When Pt3Hg3Sn2 [Pm, #6] is calculated with GGA-PBEsol, the mean distance from the Hg site to its first shell of neighbours is 3.090 Å.
We ran GGA-PBE on Hg3Bi2 [P-3m1] (on the lattice of Au3Bi2) (remark: doubtful) and found that its mean distance from the Hg site to its first shell of neighbours is 3.092 Å.
We ran GGA-PBE on Hg4SbB3O10 [Cm] and found that its mean distance from the Hg site to its first shell of neighbours is 2.608 Å.